Formula  Symmetry  System  Functional  Result
Nd2Ru4Si3P  P4mm  -  r²SCAN  theoretical density 7.89 g/cm^3; E_compound − E_competing phases -30 meV per atom; N(EF) 0.40 per eV per atom
Ba2SrPb2O7  Cc  -  r²SCAN  net magnetization 0.00 Bohr magnetons per atom
Li3Rh4O8  R-3m  -  r²SCAN  average volume per atom 10.2 Å3/atom
RbFeO2  P212121  transition: Néel  r2SCAN+U fit to orders, Monte Carlo  Néel temperature TN from a fit to the energies of magnetic orderings 808 K